Calculated properties

lutetium silver zinc sulfide (LuAgZnS3) [R3m] was studied in r2SCAN, where its theoretical density equals 5.51 g cm⁻³, its decomposition energy (negative if stable) equals 20 meV per atom and its cohesion energy equals 4.24 eV/atom.
vanadium beryllium aluminum silicide (V2BeAl4Si) [Pmm2] was studied in PBE, where its formation energy from the elements equals -0.25 eV/atom.
Within r2SCAN+rVV10, silver zinc gallium telluride (AgZn2GaTe4) [P-42m] is found to have a formation energy from the elements of -0.39 eV/atom.
Within linear response in PBEsol, Nb2MoB2 [P4/mbm] is found to have a λ of 0.23.